According to r2SCAN+rVV10, a free-standing Hf₀.₅Zr₀.₅O₂ slab (parent phase: antipolar orthorhombic Pbca, orientation: (001), cation layers: 6) (indexed with a = 10.0 Å, b = 5.2 Å, c = 5.1 Å, alternating Hf/Zr layers, coverage of 2 H₂O per 53 Å² surface cell on each side) (remark: not checked against measurements; sensitive to the arrangement of H; the k-mesh can miss a band edge) has an electron affinity (from the bulk band edge, mean of both faces) of 1.93 eV.
According to one-shot HSE06 on r2SCAN+rVV10 orbitals and geometries, a free-standing (-111) film of 6 cation layers cut from monoclinic (P21/c) HfO2 (2×1 cell, bare) (remark: not checked against measurements; the k-mesh can miss a band edge) has an electron affinity (from the bulk band edge, mean of both faces) of 2.27 eV.
At the HSE06 on r2SCAN+rVV10 geometries level, a substrate-free ZrO₂ film with a thickness of 6 cation layers, cut parallel to the (010) plane of the polar Pca21 crystal (polar c axis, coverage of 3 H₂O per 27 Å² on each face) (remark: not checked against measurements; some molecules are loosely bound and turn easily; sensitive to the arrangement of H; the k-mesh can miss a band edge) shows an electron affinity (from the bulk band edge, mean of both faces) of 1.67 eV.
At the HSE06 on r2SCAN+rVV10 geometries level, a free-standing (010) film of 4 cation layers cut from brookite (Pbca) TiO2 (indexed on a 9.2 × 5.4 × 5.1 Å cell, bare) (remark: not checked against measurements; the k-mesh can miss a band edge) shows an electron affinity (from the bulk band edge, mean of both faces) of 4.22 eV.